Within r2SCAN with HSE06 band edges, the Cl interstitial (Cl_{i}) in rutile GeO2 (remark: a lower state may be missing; a charge may not be stable; the host's gap may be too narrow) is found to have a transition level above valence band (+2/+1) of 1.23 eV and a transition level below conduction band (+2/+1) of 2.53 eV.